Simulation summary

CF2O adsorbate on Mo(110)
functional: detailed balance with unit sticking on RPBE//rev-vdW-DF2
remark: the same calculation in rev-vdW-DF2 missed its lab check on binding energies; some starts fell apart, so it may be short-lived
log10 of the desorption rate constant in s⁻¹ (200 °C): 11.6
log10 of the desorption rate constant in s⁻¹ (300 °C): 12.4
log10 of the desorption rate constant in s⁻¹ (400 °C): 13.0

CH3C(CH3)C(CH3)CH3 adsorbate on Ru(0001)
functional: detailed balance with unit sticking on rev-vdW-DF2
remark: this method missed its lab check on binding energies
log10 of the desorption rate constant in s⁻¹ (200 °C): 5.7
log10 of the desorption rate constant in s⁻¹ (300 °C): 8.0
log10 of the desorption rate constant in s⁻¹ (400 °C): 9.5